Simulation summary

PET-OMat-S (machine-learned potential) run on MnFe5Ni6 (P4/mmm) finished: shear modulus (Hill average) = 81.93 GPa, Young's modulus (Hill average) = 210.5 GPa, elastic constant C11 = 301.2 GPa, elastic constant C12 = 23.15 GPa, elastic constant C13 = 142.2 GPa, elastic constant C33 = 279.8 GPa
MACE-MPA-0 (machine-learned potential) run on Ta3NbMn2In2 (I4/mmm) finished: shear modulus (Hill average) = 35.66 GPa, Young's modulus (Hill average) = 97.64 GPa, highest zone-centre vibration of the computed cell = 226.4 cm⁻¹, energy of mixing from Nb2MnIn and Ta2MnIn in the P4/mmm structure = -1.680 meV/atom, Poisson's ratio (Hill average) = 0.369, longitudinal speed of sound in a polycrystal = 3.796 km/s
PET-OMat-S (machine-learned potential) run on Cu6BiPS8 (F-43m) finished: shear modulus (Hill average) = 18.52 GPa, Young's modulus (Hill average) = 50.85 GPa, highest zone-centre vibration of the computed cell = 335.0 cm⁻¹, energy of mixing from Cu3BiS4 and Cu3PS4 in the P-43m structure = 46.01 meV/atom, Poisson's ratio (Hill average) = 0.372, longitudinal speed of sound in a polycrystal = 4.377 km/s
SevenNet-0 (machine-learned potential) run on Pd2Co2Ni2Si2Ge (Pm) finished: shear modulus (Hill average) = 46.60 GPa, Young's modulus (Hill average) = 129.1 GPa, highest zone-centre vibration of the computed cell = 385.0 cm⁻¹, energy of mixing from Pd2Co2Ni2Ge3 and Pd2Co2Ni2Si3 in the Amm2 structure = -10.22 meV/atom, Poisson's ratio (Hill average) = 0.385, longitudinal speed of sound in a polycrystal = 5.410 km/s
SevenNet-l3i5 (machine-learned potential) run on Heusler TiFe2Si finished: shear modulus (Hill average) = 76.26 GPa, Young's modulus (Hill average) = 207.5 GPa, elastic constant C11 = 327.6 GPa, elastic constant C12 = 207.3 GPa, elastic constant C44 = 89.37 GPa, Poisson's ratio (Hill average) = 0.360
EAM (force field) run on Ag4Au2Cu (Immm) finished: shear modulus (Hill average) = 35.85 GPa, Young's modulus (Hill average) = 98.50 GPa, highest zone-centre vibration of the computed cell = 176.0 cm⁻¹, Poisson's ratio (Hill average) = 0.374, longitudinal speed of sound in a polycrystal = 3.701 km/s, transverse speed of sound in a polycrystal = 1.661 km/s
PET-OMat-S (machine-learned potential) run on Sc2NiIn2Sn4 (Cmmm) finished: shear modulus (Hill average) = 36.53 GPa, Young's modulus (Hill average) = 92.45 GPa, Poisson's ratio (Hill average) = 0.266, longitudinal speed of sound in a polycrystal = 4.053 km/s, transverse speed of sound in a polycrystal = 2.290 km/s, elastic Debye temperature = 268.2 K
PET-OMat-S (machine-learned potential) run on Ba4Sn3SiGe4 (P1) finished: shear modulus (Hill average) = 20.00 GPa, Young's modulus (Hill average) = 50.79 GPa, highest zone-centre vibration of the computed cell = 253.6 cm⁻¹, energy of mixing from BaSiGe and BaSnGe in the P2/c structure = 8.299 meV/atom, Poisson's ratio (Hill average) = 0.269, longitudinal speed of sound in a polycrystal = 3.426 km/s
PET-MAD-S 1.6 (machine-learned potential) run on AuPd2InSn2 (P-3m1) finished: shear modulus (Hill average) = 9.24 GPa, Young's modulus (Hill average) = 26.69 GPa, elastic constant C11 = 120.3 GPa, elastic constant C12 = 78.36 GPa, elastic constant C13 = 62.61 GPa, elastic constant C33 = 90.93 GPa
PET-OMat-S (machine-learned potential) run on YHfSb (P4/nmm) finished: shear modulus (Hill average) = 36.27 GPa, Young's modulus (Hill average) = 94.50 GPa, elastic constant C11 = 103.6 GPa, elastic constant C12 = 76.24 GPa, elastic constant C13 = 52.77 GPa, elastic constant C33 = 149.6 GPa
GGA-PBEsol run on Cd2SnPbPAs3 (P1) finished: shear modulus (Hill average) = 22.63 GPa, Young's modulus (Hill average) = 59.52 GPa, highest zone-centre vibration of the computed cell = 305.5 cm⁻¹, energy of mixing from Cd2Sn2PAs3 and Cd2Pb2PAs3 in the C2 structure = 0.147 meV/atom, Poisson's ratio (Hill average) = 0.315, longitudinal speed of sound in a polycrystal = 3.745 km/s
HSE06+D3 run on H3SeBr (R3m) finished: shear modulus (Hill average) = 6.66 GPa, Young's modulus (Hill average) = 16.94 GPa, elastic constant C11 = 32.27 GPa, elastic constant C12 = 12.33 GPa, elastic constant C13 = 10.63 GPa, elastic constant C33 = 9.30 GPa
MACE-MPA-0 (machine-learned potential) run on Sc3ZnN (Cmcm) finished: shear modulus (Hill average) = 52.43 GPa, Young's modulus (Hill average) = 130.4 GPa, Poisson's ratio (Hill average) = 0.243, longitudinal speed of sound in a polycrystal = 6.112 km/s, transverse speed of sound in a polycrystal = 3.561 km/s, elastic Debye temperature = 455.5 K
MACE-MPA-0 (machine-learned potential) run on FeCoNi5Pt (Immm) finished: shear modulus (Hill average) = 106.2 GPa, Young's modulus (Hill average) = 274.2 GPa, highest zone-centre vibration of the computed cell = 281.1 cm⁻¹, energy of mixing from FeCoPt6 and FeCoNi6 in the Fm-3m structure = -10.66 meV/atom, Poisson's ratio (Hill average) = 0.291, longitudinal speed of sound in a polycrystal = 5.827 km/s
GGA-PBEsol run on BaAl3GaO7 (P63) finished: shear modulus (Hill average) = 81.02 GPa, Young's modulus (Hill average) = 207.2 GPa, highest zone-centre vibration of the computed cell = 888.1 cm⁻¹, energy of mixing from BaGa4O7 and BaAl4O7 in the P63/m structure = 13.34 meV/atom, Poisson's ratio (Hill average) = 0.279, longitudinal speed of sound in a polycrystal = 7.533 km/s
MACE-MPA-0 (machine-learned potential) run on LaRuFeP2 (I-4m2) finished: shear modulus (Hill average) = 44.64 GPa, Young's modulus (Hill average) = 118.5 GPa, elastic constant C11 = 233.7 GPa, elastic constant C12 = 90.33 GPa, elastic constant C13 = 89.44 GPa, elastic constant C33 = 109.0 GPa
MACE-MPA-0 (machine-learned potential) run on HfTiMoNi (F-43m) finished: shear modulus (Hill average) = 63.15 GPa, Young's modulus (Hill average) = 166.0 GPa, elastic constant C11 = 248.5 GPa, elastic constant C12 = 99.52 GPa, elastic constant C44 = 56.56 GPa, Poisson's ratio (Hill average) = 0.315
GGA-PBEsol run on Co4NiAg3 (Cmmm) finished: shear modulus (Hill average) = 64.06 GPa, Young's modulus (Hill average) = 171.2 GPa, highest zone-centre vibration of the computed cell = 260.7 cm⁻¹, Poisson's ratio (Hill average) = 0.337, longitudinal speed of sound in a polycrystal = 5.100 km/s, transverse speed of sound in a polycrystal = 2.531 km/s
PET-OMat-S (machine-learned potential) run on Fe2RhAu (I4/mmm) finished: shear modulus (Hill average) = 76.98 GPa, Young's modulus (Hill average) = 196.9 GPa, elastic constant C11 = 207.2 GPa, elastic constant C12 = 121.2 GPa, elastic constant C13 = 108.4 GPa, elastic constant C33 = 248.8 GPa
PET-OMat-S (machine-learned potential) run on InAlS2 (C2) (remark: doubtful: it relaxed to a cell whose proportions differ from the given one's by over 8%) finished: shear modulus (Hill average) = 5.77 GPa, Young's modulus (Hill average) = 14.07 GPa, Poisson's ratio (Hill average) = 0.219, longitudinal speed of sound in a polycrystal = 2.423 km/s, transverse speed of sound in a polycrystal = 1.453 km/s, elastic Debye temperature = 151.9 K
PET-OMAD-S (machine-learned potential) run on HfPdZn4 (P4/mmm) finished: shear modulus (Hill average) = 36.36 GPa, Young's modulus (Hill average) = 98.84 GPa, elastic constant C11 = 130.7 GPa, elastic constant C12 = 115.2 GPa, elastic constant C13 = 103.3 GPa, elastic constant C33 = 149.2 GPa
PET-MAD-S 1.6 (machine-learned potential) run on Ba3In2Ge2 (Immm) finished: shear modulus (Hill average) = 19.96 GPa, Young's modulus (Hill average) = 49.99 GPa, Poisson's ratio (Hill average) = 0.252, longitudinal speed of sound in a polycrystal = 3.325 km/s, transverse speed of sound in a polycrystal = 1.914 km/s, elastic Debye temperature = 194.8 K
PET-OMat-S (machine-learned potential) run on Mn3Co (Fm-3m) finished: shear modulus (Hill average) = 61.45 GPa, Young's modulus (Hill average) = 153.2 GPa, elastic constant C11 = 135.2 GPa, elastic constant C12 = 83.82 GPa, elastic constant C44 = 108.7 GPa, Poisson's ratio (Hill average) = 0.247
PET-MAD-S 1.6 (machine-learned potential) run on Pb2CGe (R3m) finished: shear modulus (Hill average) = 22.82 GPa, Young's modulus (Hill average) = 59.97 GPa, elastic constant C11 = 83.79 GPa, elastic constant C12 = 36.88 GPa, elastic constant C13 = 36.82 GPa, elastic constant C33 = 96.31 GPa
SevenNet-l3i5 (machine-learned potential) run on Cr2CoIrC (C2/m) finished: shear modulus (Hill average) = 87.33 GPa, Young's modulus (Hill average) = 233.6 GPa, highest zone-centre vibration of the computed cell = 726.6 cm⁻¹, energy of mixing from Cr2Ir2C and Cr2Co2C in the R-3m structure = -0.862 meV/atom, Poisson's ratio (Hill average) = 0.338, longitudinal speed of sound in a polycrystal = 5.675 km/s
PET-OMat-S (machine-learned potential) run on RhNi3Al4 (P4/mmm) finished: shear modulus (Hill average) = 78.28 GPa, Young's modulus (Hill average) = 202.8 GPa, elastic constant C11 = 229.9 GPa, elastic constant C12 = 127.9 GPa, elastic constant C13 = 139.0 GPa, elastic constant C33 = 214.7 GPa
PET-OMat-S (machine-learned potential) run on CuAlSeS (Cc) finished: shear modulus (Hill average) = 31.42 GPa, Young's modulus (Hill average) = 82.38 GPa, highest zone-centre vibration of the computed cell = 413.1 cm⁻¹, Poisson's ratio (Hill average) = 0.311, longitudinal speed of sound in a polycrystal = 5.276 km/s, transverse speed of sound in a polycrystal = 2.762 km/s
PET-OMat-S (machine-learned potential) run on wolframite-type magnesium molybdate finished: shear modulus (Hill average) = 42.97 GPa, Young's modulus (Hill average) = 115.8 GPa, Poisson's ratio (Hill average) = 0.347
PET-OMat-S (machine-learned potential) run on RbZnP (P63/mmc) finished: shear modulus (Hill average) = 22.54 GPa, Young's modulus (Hill average) = 55.55 GPa, elastic constant C11 = 99.37 GPa, elastic constant C12 = 29.27 GPa, elastic constant C13 = 8.52 GPa, elastic constant C33 = 47.66 GPa
MACE-MPA-0 (machine-learned potential) run on YZr2Zn9 (R-3m) finished: shear modulus (Hill average) = 46.86 GPa, Young's modulus (Hill average) = 117.9 GPa, elastic constant C11 = 134.3 GPa, elastic constant C12 = 46.08 GPa, elastic constant C13 = 54.24 GPa, elastic constant C33 = 156.8 GPa
SevenNet-0 (machine-learned potential) run on 9R perovskite barium metasilicate finished: shear modulus (Hill average) = 69.20 GPa, Young's modulus (Hill average) = 174.9 GPa, elastic constant C11 = 210.3 GPa, elastic constant C12 = 90.32 GPa, elastic constant C13 = 42.03 GPa, elastic constant C33 = 352.8 GPa
MACE-MPA-0 (machine-learned potential) run on Ta3TiRu4Ni4Pt4 (Immm) finished: shear modulus (Hill average) = 128.7 GPa, Young's modulus (Hill average) = 331.6 GPa, highest zone-centre vibration of the computed cell = 226.2 cm⁻¹, energy of mixing from TaRuNiPt and TiRuNiPt in the Pmmm structure = -4.270 meV/atom, Poisson's ratio (Hill average) = 0.289, longitudinal speed of sound in a polycrystal = 5.440 km/s